DFT results

r²SCAN predicts that CaLa12In3 in P4/mmm has a calculated band gap of 0.00 eV.
r²SCAN gives ScCoRhSn in F-43m a colour CIELAB (L*) of 74, a colour CIELAB (a*) of -6, a colour CIELAB (b*) of 5 and a colour CIELAB (C*) of 8.
r²SCAN predicts that Ga6Al in P4/mmm has a mean Bader charge (Ga) of -0.12 e and a mean Bader charge (Al) of 0.69 e.
r2SCAN+U+rVV10 gives Br6Cu2MnNa in C2/c a nearest neighbours (Cu–Br) of 2.38 Å, a nearest neighbours (Mn–Br) of 2.60 Å and a nearest neighbours (Na–Br) of 2.86 Å.
r²SCAN gives PdSiSr in P213 a shear modulus of 25.0 GPa, a Young's modulus of 67.4 GPa, a Poisson ratio of 0.35, a density of 5.31 g/cm³, a hydrostatic bulk modulus of 74.6 GPa and a universal anisotropy index of 0.60.
r²SCAN gives Au2BaZn in Pnma a states at the Fermi level of 0.43 per eV per atom.
r²SCAN gives AuScZn4 in P6/mmm a formation energy of -0.34 eV per atom.
r2SCAN+rVV10 gives CaLa2ScSe4 in P2/m a formation energy of -2.12 eV per atom.
r²SCAN gives Co3Rh in Pmm2 an interband ε2 (0.5 eV) of 81, an interband ε2 (0.75 eV) of 51, an interband ε2 (1 eV) of 38, an interband ε2 (1.25 eV) of 43, an interband ε2 (1.5 eV) of 46 and an interband ε2 (2 eV) of 33.
r2SCAN+U predicts that CoCrCuO4 in P4122 (remark: One compound that might be among its lowest competing phases, Cu5Co19O32 (structure by analogy, space group R3m, with 56 atoms in its primitive cell), went uncalculated, so the energy above the hull may be too low) has an energy above hull of 18 meV/atom.
r²SCAN predicts that Mg4NiSb in Immm has a nearest neighbours (Ni–Ni) of 2.28 Å, a nearest neighbours (Mg–Ni) of 2.49 Å and a nearest neighbours (Mg–Sb) of 2.93 Å.
r²SCAN predicts that Ag2F8P in P-3m1 has a density of 4.32 g/cm³.
r²SCAN predicts that BaNaO3Tl in C2/c has a mean electron effective mass of 0.40 electron masses.
r2SCAN+rVV10 gives CsS4ScSi in P21/m an electron mass (along b) of 0.88 m_e, an electron mass (at 7° from the normal to the bc plane) of 1.7 m_e and an electron mass (at 7° from c) of 8.9 m_e.
r2SCAN+rVV10 predicts that Ba3S4Se3V2 in P63 has an electron density of states mass of 5.3 m_e, an effective density of conduction states at 300 K of 3e+20 per cm³, a distance to the next conduction band of its spin of 0.13 eV, a distance to the conduction bottom of the other spin of 0.29 eV, a hole mass of 1.8 m_e and a hole density of states mass of 3.8 m_e.
r2SCAN shifted to the HSE06 gap gives KOTl in C2/m a refractive index at 589 nm (at 31° from c) of 2.37, a refractive index at 589 nm (at 47° from a) of 2.39 and a refractive index at 589 nm (along b) of 2.41.
r2SCAN+rVV10 gives Ag2CaGeSe4 in Pmn21 a band centre from the valence band top (filled shells, Se 4p) of -2.50 eV.
r²SCAN gives Ti4Zr3 in P63/m a states at the Fermi level per eV per atom of its element (Zr 4d) of 0.68 and a states at the Fermi level per eV per atom of its element (Ti 3d) of 0.94.
r²SCAN gives Al9LaMn2 in P6/mmm a states at the Fermi level per eV per atom of its element (La 5d) of 0.25, a states at the Fermi level per eV per atom of its element (La 4f) of 0.13, a states at the Fermi level per eV per atom of its element (Mn 3d) of 0.80 and a states at the Fermi level per eV per atom of its element (Al 3p) of 0.17.
r²SCAN gives Cr3InNi12 in P4/mmm a net magnetic moment of 0.36 μB per atom.
r²SCAN gives CoScSi in Pnma a field gradient Vzz (Sc) of -2.29 ×10²¹ V/m², a field gradient's asymmetry (Sc) of 0.59, a quadrupole coupling size (Sc) of 12.2 MHz, a highest NQR line (Sc) of 2.51 MHz, a field gradient Vzz (Co) of -5.22 ×10²¹ V/m² and a field gradient's asymmetry (Co) of 0.75.
r²SCAN gives AlTa6V in Pm-3 a bulk modulus of 186 GPa.
r2SCAN+rVV10 gives AuCl6Np in P-1 a volume of 27.4 Å³ per atom.
r2SCAN+rVV10 gives C12H15ClN2O2S in P-1 an electron density of states mass of 5.0 m_e, an effective density of conduction states at 300 K of 2.8e+20 per cm³, a distance to the next conduction band of 0.17 eV, a hole mass of 16 m_e, a hole density of states mass of 15 m_e and an effective density of valence states at 300 K of 1.4e+21 per cm³.
r²SCAN predicts that CeRhSb in Pnma has a nearest neighbours (Rh–Sb) of 2.69 Å and a nearest neighbours (Ce–Rh) of 3.02 Å.
r2SCAN+U gives AsCo2NiO6 in R3 an electron density of states mass of 22 m_e, an effective density of conduction states at 300 K of 2.5e+21 per cm³, a distance to the next conduction band of its spin of 0.00 eV, a hole mass of 8.4 m_e, a hole density of states mass of 15 m_e and an effective density of valence states at 300 K of 1.4e+21 per cm³.
r²SCAN predicts that C2CuHf4In in P-6m2 has an electrons per atom (filled shells, Hf 5d) of 2.9, a band centre from the Fermi level (filled shells, Hf 5d) of -2.83 eV, an electrons per atom (filled shells, Cu 3d) of 9.6, a band centre from the Fermi level (filled shells, Cu 3d) of -3.35 eV, an electrons per atom (filled shells, In 5s) of 1.1 and a band centre from the Fermi level (filled shells, In 5s) of -5.50 eV.
HSE06 gives Li4O4Pu in C2/m a calculated least direct gap of 3.66 eV.
r2SCAN+U predicts that FeGeMoO6 in P42nm has a mean electron effective mass of 5.20 electron masses.
r²SCAN predicts that AgMgO6Pt2 in Cmmm has an electron density of states mass of 7.3 m_e, an effective density of conduction states at 300 K of 4.9e+20 per cm³, a distance to the next conduction band of its spin of 0.44 eV, a hole mass of 3.4 m_e, a hole density of states mass of 3.6 m_e and an effective density of valence states at 300 K of 1.7e+20 per cm³.
r2SCAN+rVV10 gives N2Tb4Te3 in Pnna a volume of 25.8 Å³ per atom.
r²SCAN gives Cu2ZnO4 in I41/amd a shear modulus of 39.9 GPa, a Young's modulus of 105 GPa, a Poisson ratio of 0.32, a density of 5.57 g/cm³, a hydrostatic bulk modulus of 81.1 GPa and a universal anisotropy index of 2.5.